Calculated properties

Formula, Space group, Functional, Remark, Result
ZnCu2K3F9, "C2, no. 5", r²SCAN+U, -, nearest neighbours (Cu–F) 1.89 Å; nearest neighbours (Zn–F) 1.97 Å; nearest neighbours (K–F) 2.71 Å
LaAg3Zn, I4mm, r2SCAN meta-GGA, -, theoretical band gap 0.00 eV
ScSbTe, "Pnma, no. 62", r²SCAN+rVV10 shifted to the HSE06 gap, -, theoretical onset above band gap 0.50 eV; onset of direct absorption at 10 per μm 0.89 eV; direct absorption at 589 nm 48 per μm; efficiency of an ideal solar cell 0.5 μm thick by direct absorption 3.0 %
TlCoBr4, P-1, r²SCAN+U+rVV10, -, volume 32.5 Å³/atom
ordered Hf0.5Zr0.5IrAs, "Pm, no. 6", r²SCAN with spin–orbit coupling, -, valence spin splitting 7 meV; conduction spin splitting 0.00 meV; conduction spin splitting coefficient α 0.08 eV Å
Bi2ZnSc6, "P-62m, no. 189", r2SCAN meta-GGA, -, quadrupole coupling size (Bi) 38.1 MHz; highest NQR line (Bi) 6.36 MHz
ZnPtRhTi, "F-43m, no. 216", r2SCAN meta-GGA, -, absorption of a small sphere in water (400 to 700 nm) 9.3 μm²/μm³; absorption of a small sphere in water (700 to 1350 nm) 6.2 μm²/μm³
V2CdBaO7, "Pnma, no. 62", r2SCAN meta-GGA, -, field gradient Vzz (Ba) -8.94 ×10²¹ V/m²; field gradient's asymmetry (Ba) 0.96; quadrupole coupling size (Ba) 51.0 MHz; highest NQR line (Ba) 29.1 MHz; field gradient Vzz (Cd) 12.6 ×10²¹ V/m²; field gradient's asymmetry (Cd) 0.23
RhLaBr, "R-3m, no. 166", r²SCAN+rVV10, -, volume 28.4 Å³/atom
Sn2BaTe3, "P-3m1, no. 164", r²SCAN+rVV10, -, gap slope with pressure -40.0 meV/GPa; theoretical gap slope with log volume 1.62 eV; theoretical least direct gap slope with log volume 1.62 eV; hydrostatic bulk modulus 40.4 GPa
Mg2Co5GaSi2, P4/mbm, r2SCAN meta-GGA, -, mean Bader charge (Mg) 1.62 e; mean Bader charge (Co) -0.72 e; mean Bader charge (Ga) 0.06 e; mean Bader charge (Si) 0.15 e
Ba2OS, Cmc21, r²SCAN+rVV10, -, formation energy -2.51 eV/atom
C15H15AsMoO3Si, "P-1, no. 2", r²SCAN+rVV10, -, hole mass (at 18° from the normal to the bc plane) 14 m_e; hole mass (at 9° from [111]) 31 m_e
AuNbS2, P63/mmc, r2SCAN meta-GGA, -, interband ε2 (3 eV) 8.7; interband ε2 (5 eV) 12
In2HgNa2Br6, "C2/m, no. 12", r²SCAN+rVV10, -, quadrupole coupling size (In) 282 MHz; highest NQR line (In) 46.9 MHz
RhTl4SbCl12, "P4/mmm, no. 123", r²SCAN+rVV10, -, energy above hull 0.0 meV/atom; cohesive energy 3.01 eV/atom; density 5.24 g/cm³; formation energy with spin-orbit coupling -1.088 eV/atom
Cu3NiBr8, C2/m, r²SCAN+U+rVV10, -, nearest neighbours (Cu–Br) 2.43 Å; nearest neighbours (Ni–Br) 2.50 Å
Ba2Mg6Zn, C2/m, r2SCAN meta-GGA, -, resistivity times mean free path along worst axis 21.9 ×10⁻¹⁶ Ω m²
Au5AgLa6, "Immm, no. 71", r2SCAN meta-GGA, -, interband ε2 (0.5 eV) 43; interband ε2 (0.75 eV) 29; interband ε2 (1 eV) 24; interband ε2 (1.25 eV) 19; interband ε2 (1.5 eV) 14; interband ε2 (2 eV) 18
HoRbO2, "R-3m, no. 166", r²SCAN shifted to the HSE06 gap, 4f levels left out, onset of direct absorption at 1 per μm 5.32 eV; theoretical onset above band gap 0.21 eV; onset of direct absorption at 10 per μm 5.62 eV; direct absorption at 589 nm 0.00 per μm; efficiency of an ideal solar cell 0.5 μm thick by direct absorption 0.0 %
NiCaSr3, "Pm-3m, no. 221", r2SCAN meta-GGA, -, field gradient Vzz (Sr) -4.95 ×10²¹ V/m²; field gradient's asymmetry (Sr) 0.00; quadrupole coupling size (Sr) 36.5 MHz; highest NQR line (Sr) 6.08 MHz; field gradient Vzz (Ca) 0.00 ×10²¹ V/m²; field gradient Vzz (Ni) 0.00 ×10²¹ V/m²
C16H10HgN4S4, "C2, no. 5", r²SCAN+rVV10, -, electron mass (along c) 0.24 m_e; electron mass (along b) 9.5 m_e
GaCo2Sr, "R-3m, no. 166", r2SCAN meta-GGA, -, mean Bader basin volume (Sr) 21.9 Å³; mean Bader basin volume (Co) 19.1 Å³; mean Bader basin volume (Ga) 21.2 Å³
NaSCN·2H2O, "P-1, no. 2", HSE06 hybrid DFT, -, theoretical least direct gap 5.80 eV; theoretical band gap with spin-orbit coupling 5.64 eV
Au2Ca3Si4, "C2/m, no. 12", r2SCAN meta-GGA, -, volume 21.6 Å³/atom
La2Pd5Ge2, P4/mmm, r2SCAN meta-GGA, -, resistivity times mean free path along worst axis 19.5 ×10⁻¹⁶ Ω m²
SnIn2LaTe4, "P2/m, no. 10", r²SCAN+rVV10, -, resistivity times mean free path along worst axis 48.0 ×10⁻¹⁶ Ω m²
Ga9Ag2Y3, "Immm, no. 71", r2SCAN meta-GGA, -, mean Bader charge (Y) 1.61 e; mean Bader charge (Ag) -0.62 e; mean Bader charge (Ga) -0.40 e
Pd9NiV2, "P4/mmm, no. 123", r2SCAN meta-GGA, -, states at the Fermi level per eV per atom of its element (V 3d) 1.94; states at the Fermi level per eV per atom of its element (Ni 3d) 1.29; states at the Fermi level per eV per atom of its element (Pd 4d) 0.80
W3ScB4, "Pmm2, no. 25", r2SCAN meta-GGA, -, "electrons per atom (filled shells, Sc 3d) 2.0; band centre from the Fermi level (filled shells, Sc 3d) -2.95 eV; electrons per atom (filled shells, W 5d) 4.9; band centre from the Fermi level (filled shells, W 5d) -3.96 eV; electrons per atom (filled shells, B 2p) 2.6; band centre from the Fermi level (filled shells, B 2p) -5.37 eV"
Pd5Ag2Sb, I4/mmm, r2SCAN meta-GGA, -, unscreened plasma energy of free electrons 4.53 eV; least unscreened plasma energy over polarisations 4.30 eV; plasmonic quality −ε1/ε2 at 633 nm 0.42; sunlight absorbed by an opaque piece 35 %; daylight through a 10 nm film 24 %; width of hyperbolic range 0.00 eV
InRuCoHf, "F-43m, no. 216", r2SCAN meta-GGA, -, magnetic moment 0.00 μB/atom